Mg2Ir2Li3Zn in C222 / GGA-PBEsol / energy of formation: -0.14 eV per atom
Ta7NbC4 in Pm / PET-OMat-S (machine-learned potential) / energy of formation: -0.60 eV per atom
RhCaSb₂ in P4/nmm, no. 129 / PET-OMAD-S (machine-learned potential) / energy of formation: -0.69 eV per atom
RhMn₅ in P6̄2m, no. 189 / WC (remark: doubtful: it includes the strain energy of another functional's geometry) / energy of formation: -0.05 eV per atom
Ti₅SiCN₃ in Imm2, no. 44 / PET-MAD-S 1.6 (machine-learned potential) / energy of formation: -1.31 eV per atom
MgTi2Ir2 in P4/mbm / GGA-PBEsol / energy of formation: -0.64 eV per atom
B2Al3In3Sb4As4 in C2 / GGA-PBEsol / energy of formation: 0.07 eV per atom
Mg3CdB8 in P6/mmm / SevenNet-0 (machine-learned potential) / energy of formation: -0.02 eV per atom
TlLi₂ICl₂ in I4̄2m, no. 121 / r2SCAN+rVV10 / energy of formation: -1.64 eV per atom
BaCF in C2/m, no. 12 / PET-MAD-S 1.6 (machine-learned potential) / energy of formation: -2.19 eV per atom
SrPt2Zn4 in P42/mnm / r2SCAN+SOC (remark: doubtful: it includes the strain energy of another functional's geometry) / energy of formation: -0.60 eV per atom
Sr2CaIn2As4 in C2/m / r²SCAN / energy of formation: -1.01 eV per atom
Al₄NiCo₅Ta₂ in I4/mmm, no. 139 / MACE-MPA-0 (machine-learned potential) / energy of formation: -0.47 eV per atom
Al₆PtCoNb₄ in P3̄m1, no. 164 / GGA-PBEsol / energy of formation: -0.58 eV per atom
CuTiZr in I4mm, no. 107 / GGA-PBEsol / energy of formation: -0.12 eV per atom
YInGaN3 in P21 / GGA-PBEsol / energy of formation: -0.70 eV per atom